compound	space group	case	expt.	method	magnetic moment [μB/atom]
RuCoPdNi	Pmmm	-	-	PW91	1.0
CuMnAs	Pmm2	+1% biaxial strain in the (001) plane	-	DFT (PBEsol)	1.0
Mn3SnN	P-4m2	-	Mn3SnN (perovskite, Pm-3m): saturation moment per atom 0.396 μB (ferromagnetic, per Mn atom)	DFT (r2SCAN)	0.0
rutile vanadium dioxide	-	-	-	DFT (PBE)	0.3
Ba$_5$Fe$_2$RuO$_{10}$	I4/mmm	-	-	PBE+U	0.1
CaMnO$_2$	C2/m	under biaxial strain of -2.4% in the (001) plane, other dimensions fixed	-	DFT (PBE)	0.0
Nb$_4$V$_2$BC$_4$	C2/m	-	-	DFT (PBE)	0.0
V$_2$S$_2$O$_{11}$	C2/c	-	-	DFT (r2SCAN)	0.0
Co	Fd-3m	-	Co (P63/mmc): saturation moment per atom 1.7 μB (bulk)	DFT (PBEsol)	1.7
Zr5Fe4As4	R3m	-	-	DFT (PBE)	0.0
AgNi	P4/mmm	uniaxial strain ε = +2.4% along [001]	-	LDA (VWN)	0.1
MnFeNi$_2$	Imm2	-	-	DFT (PBEsol)	0.0
Cr$_2$Ni$_3$O$_8$	Cmce	-	-	DFT (r2SCAN)	0.5
MgCuAl$_4$O$_8$	F-43m	-	-	DFT (PBEsol)	0.1
TiAgAl$_2$	Fm-3m	-	-	DFT (PBE)	0.2
KFeSe$_2$	C2/c	under biaxial strain of +2% in the (001) plane, other dimensions fixed	-	DFT (r2SCAN)	0.0
Ti$_3$Fe$_5$P$_4$	Pm	-	-	DFT (PBE)	0.0
cubic lanthanum cobaltite	Pm-3m	at p = 3 GPa	LaCoO3 (phase not stated): saturation moment per atom 0.12 μB (10 K, tensile-strained epitaxial film on LSAT(110), magnetization curve)	WC	0.3
LaSb$_2$FeO$_6$	R3	-	-	revPBE	0.5
MnSnN$_2$	P3m1	-	-	WC	0.6
MnFePt6	P4/mmm	-	-	vdW-DF	1.1
GdCoAl$_4$	Pmma	-	-	PBE+U	1.2
CdMnTe$_2$	Cm	uniaxial strain ε = +3.6% along [010]	-	r2SCAN0	0.0
CoAl	R-3m	spins alternating (11-20) planes	-	DFT (PBEsol)	0.0
CrNbO4	Cmmm	-	-	DFT-LDA	0.5
Mn (manganese)	I4/mmm	-	-	DFT (r2SCAN)	0.0
AgMnP	P-62m	-	-	DFT (PBEsol)	1.2
NiS (nickel(II) sulfide)	Fm-3m	-	-	DFT-LDA	0.0
Ti2CrCN2	P-3m1	-2.25% biaxial strain in the (11-20) plane	-	r2SCAN+rVV10	0.4
Heusler MnNi2Sb	Fm-3m	-	saturation moment per atom 0.825 μB	DFT (PBEsol)	1.0
Ca$_3$Fe$_4$Ga$_4$	I-43m	-	-	DFT (PBE)	0.6
Co$_2$Cu$_2$Al	Imm2	uniaxial strain ε = -1% along [100]	-	WC	0.5